First-principles data

r²SCAN+rVV10 run on a-Ge–Se (6 at.% Ge and 94 at.% Se) (remark: a learned potential made the glass) finished: dens. = 4.157 g/cm³, Young's modulus E = 11.264 GPa, average coordination number = 2.123, mean bond length = 2.365 Å, formation energy per atom = 0.043 eV/atom
r²SCAN+rVV10 run on a-SiLaZrPOx (Si:La:Zr:P = 70:13:10:7) (remark: a learned potential made the glass) finished: mass density ρm = 3.14 g/cm³
r²SCAN+rVV10 run on amorphous In55Ge21Sn14W10 oxide (remark: a learned potential made the glass; this method failed its lab check; its conductivities tend to be low) finished: Allen–Feldman thermal conductivity κAF at T = 100 K = 0.379 W/m-K, Allen–Feldman thermal conductivity κAF at T = 150 K = 0.489 W/m-K, Allen–Feldman thermal conductivity κAF at T = 200 K = 0.562 W/m-K, Allen–Feldman thermal conductivity κAF at T = 250 K = 0.614 W/m-K, Allen–Feldman thermal conductivity κAF at T = 400 K = 0.696 W/m-K, Allen–Feldman thermal conductivity κAF at T = 500 K = 0.721 W/m-K
r²SCAN with HSE06's shift run on a-Sn–As–Te (11 at.% Sn, 14 at.% As and 75 at.% Te) (remark: a learned potential made the glass) finished: real part of the refractive index at 1550 nm = 4.966